Compound & Case & Theory & Remark & Result \\
\hline
amorphous oxide of Ga and Zn in the atomic ratio 5:1 & Ga atom (with a share of the trapped electrons; neighbours O at 1.86, 1.91 and 1.92 Å; nearest metal Ga at 2.49 Å; 1.53 Å from the defect) at an O vacancy (charge 0; the missing O was bonded to 3 Ga; nearest metals Ga at 1.5 Å, Ga at 1.5 Å, Ga at 2.4 Å, Ga at 2.9 Å and Ga at 3.3 Å) & r²SCAN & such values missed their lab check; a learned potential made the glass & ⁷¹Ga C_Q -18.8 MHz; η$_Q$ 0.23 \\
amorphous oxide of In and Ga in the atomic ratio 1:5 & Ga atom (bonded to 5 O; 3.92 Å from the defect) at interstitial H (charge +1; as a hydroxyl; nearest metals Ga at 2.3 Å, Ga at 2.6 Å, Ga at 2.8 Å, Ga at 2.8 Å and Ga at 2.8 Å) & LAK on r²SCAN geometries & such values missed their lab check; a learned potential made the glass & ⁷¹Ga C_Q 11.1 MHz \\